Computed values

r2SCAN predicts that the (1 1 -2 11)[1-100] symmetric tilt GB in hcp Ru has a closest Ru-Ru approach of 2.42 Å.
r2SCAN gives AlRu (Pm-3m) (fully relaxed (123)[-1-11] shear deformation) (remark: past the first instability in r2SCAN) a shortest interatomic distance d(Ru–Ru) at the highest stress for pairs that were neighbours before straining of 2.8 Å, a length of the longest original Ru–Ru bond at the stress maximum of 3.41 Å, a shortest interatomic distance d(Al–Al) at the highest stress for pairs that were neighbours before straining of 2.8 Å, a length of the longest original Al–Al bond at the stress maximum of 3.41 Å, a min. Ru-Al distance at max. stress (neighbors defined at zero strain) of 2.53 Å and a longest Ru-Al distance at maximum stress among pairs that are neighbours in the undeformed lattice of 2.74 Å.